Computed values

MoWS6 [C2/m] by LDA (remark: doubtful: it includes the strain energy of another functional's geometry) → ΔE_mix vs. Imma MoS₃ and Imma WS₃ -1.742 meV/atom